Computed values

compound  symmetry  system  theory  result
SnPtSe₄  -  2D sheet, -2% biaxial strain in its plane  PET-MAD-S 1.6 (machine-learned potential)  E_strain 9.244 meV atom⁻¹; average in-plane stress σ2D (+ tensile, − compressive) -1.831 N/m
Cd₂Mg₂S₃Te  P3m1  -  r2SCAN  effective mass of electrons 0.20 m_e